Calculated properties

## Laves phase RbBi2
DFT (PBE) results
volume: 38.1 Å³/atom